DFT results

formula & space group & case & theory & result \\
\hline
HfPtGe & Pnma & start: HSE06 & G0W0 from HSE06 with spin-orbit coupling & G0W0 class margin 1.26 eV; E$_{inv}$ (G0W0, negative for inverted bands) -2.33 eV; lasting inversion energy E$_{inv}$ at the G_0W_0 level -1.26 eV \\
SrGe6 & R-3m & start: HSE06 & G0W0 from HSE06 with spin-orbit coupling & G0W0 class margin 0.07 eV; E$_{inv}$ (G0W0, negative for inverted bands) -0.07 eV; lasting inversion energy E$_{inv}$ at the G_0W_0 level -0.07 eV \\
HfRhAs & Pnma & start: HSE06 & G0W0 from HSE06 with spin-orbit coupling & G0W0 class margin 0.35 eV; E$_{inv}$ (G0W0, negative for inverted bands) -2.10 eV; lasting inversion energy E$_{inv}$ at the G_0W_0 level -0.35 eV \\
tetragonal WSi2 & I4/mmm & start: HSE06 & G0W0 from HSE06 with spin-orbit coupling & G0W0 class margin 0.26 eV \\
SbAs & R-3m & start: HSE06 & G0W0 from HSE06 with spin-orbit coupling & G0W0 class margin 0.52 eV; E$_{inv}$ (G0W0, negative for inverted bands) -2.05 eV; lasting inversion energy E$_{inv}$ at the G_0W_0 level -0.52 eV \\
LiCdBi & Pnma & start: HSE06 & G0W0 from HSE06 with spin-orbit coupling & G0W0 class margin 0.43 eV; E$_{inv}$ (G0W0, negative for inverted bands) -0.43 eV; lasting inversion energy E$_{inv}$ at the G_0W_0 level -0.43 eV \\
CaHg2As2 & P-3m1 & start: HSE06 & G0W0 from HSE06 with spin-orbit coupling & G0W0 class margin 0.17 eV; E$_{inv}$ (G0W0, negative for inverted bands) -0.17 eV; lasting inversion energy E$_{inv}$ at the G_0W_0 level 0.00 eV \\